First-principles data

Nd<sub>2</sub>W<sub>2</sub>O<sub>13</sub>Te<sub>2</sub> (space group P-1) by r²SCAN -> modulus of rigidity 45.8 GPa, elastic modulus (E) 113 GPa, Poisson's ratio ν 0.24, density 7.00 g/cm3, K 69.3 GPa, universal anisotropy index A^U 0.38
MgCa<sub>3</sub>Sr<sub>2</sub> (space group Cmmm) by r²SCAN -> modulus of rigidity 8.4 GPa, elastic modulus (E) 21.6 GPa, Poisson's ratio ν 0.28, density 2.04 g/cm3, K 16.4 GPa, universal anisotropy index A^U 2.7
AgPt<sub>9</sub>Hf<sub>2</sub> (space group P4/mmm) by r²SCAN -> modulus of rigidity 86.1 GPa, elastic modulus (E) 230 GPa, Poisson's ratio ν 0.34, density 19.3 g/cm3, K 234 GPa, universal anisotropy index A^U 0.36
GaPtPd<sub>6</sub> (space group P4/mmm) by r²SCAN -> modulus of rigidity 47.0 GPa, elastic modulus (E) 130 GPa, Poisson's ratio ν 0.39, density 12.7 g/cm3, K 192 GPa, universal anisotropy index A^U 2.2